First-principles data

Q: What does r²SCAN+rVV10//rev-vdW-DF2 give for the reaction Ru(Me-amd)* → Ru(CH3NC(CH3)NCH2)* + H* on Al/Ru-terminated RuAl(110) (Me-amd: N,N'-dimethylacetamidinate) (remark: this method puts whole depositions too far uphill; the slab's lower magnetic state isn't used)?
A: The reaction energy (each species adsorbed separately) is -0.60 eV.

Q: What does r²SCAN+rVV10//rev-vdW-DF2 give for AlH3Br(ads) → AlH3(ads) + Br(ads) on Al-terminated D023-ZrAl3(110) (remark: this method puts whole depositions too far uphill)?
A: The reaction energy (each species adsorbed separately) is -0.36 eV.